Calculated properties

Task: estimate the HISS+SOC result for the (001) surface of BaMgO2 [Pnma] (18.0 Å film).
Answer: EA 1.34 eV